Simulation summary

Q: What does r2SCAN+rVV10 give for Sr-doped monoclinic Hf0.5Zr0.5O2 (P21/c) with Sr on 3.12% of cation sites and charge-compensating vacancies on 1.56% of O sites (in-plane lattice fixed to the polar phase's (001) plane at -3% biaxial strain, most stable orientation of this phase, one Zr16Hf15SrO63 special quasirandom structure)?
A: The Z*(Sr), mean is 2.70 e, the Z*(Hf), mean is 5.18 e, the Z*(Zr), mean is 5.25 e and the Z*(O), mean is -2.61 e.

Q: What does r2SCAN+rVV10 give for vacancy-compensated HfO2:Sr (space group P42/nmc, 6.25 at.% Sr on a cation basis, 3.12% of O sites empty, dopants successively filling neighboring cation planes ⊥ b of the polar phase) (relaxed lattice, Hf30Sr2O62 simulation cell) (remark: the tetragonal cell is distorted, and is tetragonal only on average)?
A: The Z*(Sr), mean is 2.59 e, the Z*(Hf), mean is 5.21 e and the Z*(O), mean is -2.61 e.

Q: What does r2SCAN+rVV10 give for Sr-doped monoclinic ZrO2 (P21/c) with Sr on 3.12% of cation sites and charge-compensating vacancies on 1.56% of O sites (in-plane lattice fixed to the polar phase's (001) plane at +2% biaxial strain, most stable orientation of this phase, one Zr31SrO63 special quasirandom structure)?
A: The Z*(Sr), mean is 2.68 e, the Z*(Zr), mean is 5.27 e and the Z*(O), mean is -2.64 e.

Task: estimate the r2SCAN+rVV10 result for vacancy-compensated ZrO2:Sr (space group P42/nmc, 6.25 at.% Sr on a cation basis, 3.12% of O sites empty, dopants successively filling neighboring cation planes ⊥ b of the polar phase) (relaxed lattice, Zr30Sr2O62 simulation cell).
Answer: Z*(Sr), mean 2.62 e, Z*(Zr), mean 5.40 e and Z*(O), mean -2.70 e

Task: estimate the r2SCAN+rVV10 result for polar orthorhombic (Pca21) HfO2 with Sr on 3.12% of the cation sites and compensating vacancies on 1.56% of the O sites ((001) film at +1% biaxial strain, one quasi-random Hf31SrO63 cell).
Answer: Z*(Sr), mean 2.64 e, Z*(Hf), mean 5.17 e and Z*(O), mean -2.59 e